DFT results

optPBE-vdW predicts that Cd substituting for Pd in PdNi7 in Fm-3m (1 in 4) (remark: doubtful) has a total magnetization of the cell of 16.73 Bohr magnetons. PET-OMat-S (machine-learned potential) gives the Cu2Se4Si (1 0 1) surface in I-42m (14.2 Å thick film) a surface energy σ of 0.24 J/m². r²SCAN predicts that the point defect V_Sc^{0} (next to 1 Au and 6 Ga) in AuGa3Sc4 in Pmm2 (32-atom host supercell) has a density of states within about 0.4 eV of the Fermi energy of 0.719 states/eV per atom. r²SCAN gives SV in Pnma a formation energy of -1.06 eV per atom. As measured, SV (phase not stated) has a formation enthalpy of -45 kcal/mol (298 K). r2SCAN+rVV10 gives Pb substituting for Pd in TaPd in P4/nmm (1 in 16) a density of states within about 0.4 eV of the Fermi energy of 0.639 states/eV per atom. r²SCAN predicts that the MnMoTa2 (1 1 0) surface in P4/mmm (8.8 Å thick film) has a computed energy gap of 0.00 eV. LDA+U predicts that the point defect Ta_Zn in GaInO4Zn in R3m (1-in-4 replacement) has a computed largest energy gap near the Fermi level of 1.291 eV and a computed E_LUMO − E_HOMO of 0.000 eV. As measured, undoped GaInO4Zn (phase not stated) has a band gap of 3.4 eV. r²SCAN predicts that the point defect Fe_Ti^{0} in FePt2Ti in P4/mmm (32-atom host supercell) (remark: doubtful) has a mean radial shift ⟨Δr⟩ of the defect's first neighbours (negative if inward) of -0.009 angstrom and a maximum host-atom displacement of 0.040 angstrom. GGA-PBEsol predicts that the Al4CrRu5 (1 0 1) surface in P4/mmm (11.6 Å thick film) has a surface energy σ of 2.95 J/m². GGA-PBEsol predicts that the point defect Al_Si (site 2 of 2) in LaPt4Si4Th in C2/m (1-in-12 replacement) has a density of states within about 0.4 eV of the Fermi energy of 0.511 states/eV per atom. r²SCAN gives the point defect Te_Si^{0} in Sc8SeSi3Te4 in R-3m (32-atom host supercell) a mean radial shift ⟨Δr⟩ of the defect's first neighbours (negative if inward) of 0.183 angstrom and a maximum host-atom displacement of 0.199 angstrom. MACE-MPA-0 (machine-learned potential) predicts that the point defect Fe_In^{0} in Fe6InN2Zn in Fm-3m (40-site supercell, all Δμ = 0 relative to the elemental phases) has a formation enthalpy of -0.58 eV.